DFT (LDA) run on 1T-HfSe2 finished: formation enthalpy = -1.33 eV atom⁻¹